DFT results

* orthorhombic MgTa$_2$N$_4$ (Cmcm, No. 63): r2SCAN meta-GGA D$_{calc}$ 9.45 g/cm^3, E$_{compound}$ − E$_{competing}$ phases 89 meV/atom, energy of cohesion 6.46 eV/atom
* cubic CeSn$_3$ (Pm$\bar{3}$m, No. 221): r2SCAN+rVV10 D$_{calc}$ 7.97 g/cm^3, E$_{compound}$ − E$_{competing}$ phases -20 meV/atom, energy of cohesion 4.26 eV/atom, N(E$_F$) 0.65 per eV per atom
* triclinic Fe$_4$Al$_3$ (P1, No. 1): r2SCAN meta-GGA D$_{calc}$ 5.70 g/cm^3, E$_{compound}$ − E$_{competing}$ phases 59 meV/atom, energy of cohesion 4.38 eV/atom, N(E$_F$) 0.52 per eV per atom
* high cristobalite (silica): r2SCAN meta-GGA D$_{calc}$ 1.97 g/cm^3, E$_{compound}$ − E$_{competing}$ phases 25 meV/atom, energy of cohesion 6.45 eV/atom [expt.: density 2.2 g/cm³ (β-cristobalite); SiO2 (α-quartz, P3121): cohesive energy 6.41 eV per atom]
* cubic ReCu$_{63}$ (Fm$\bar{3}$m, No. 225): r2SCAN meta-GGA D$_{calc}$ 9.44 g/cm^3, E$_{compound}$ − E$_{competing}$ phases 33 meV/atom, energy of cohesion 3.92 eV/atom, N(E$_F$) 0.35 per eV per atom
* monoclinic Cs$_2$GeSe$_3$ (C2/m, No. 12): r2SCAN+rVV10 D$_{calc}$ 4.31 g/cm^3, E$_{compound}$ − E$_{competing}$ phases -33 meV/atom, energy of cohesion 3.36 eV/atom [expt.: Cs2GeSe3 (monoclinic): density 4.248 g/cm³ (X-ray density)]
* Y3C (Immm): vdW-DF3-opt2 D$_{calc}$ 4.67 g/cm^3, E$_{compound}$ − E$_{competing}$ phases 57 meV/atom, N(E$_F$) 1.38 per eV per atom
* tetragonal CdSiN$_2$ (I$\bar{4}$2d, No. 122): r2SCAN+rVV10 D$_{calc}$ 5.99 g/cm^3, E$_{compound}$ − E$_{competing}$ phases 5 meV/atom, energy of cohesion 4.72 eV/atom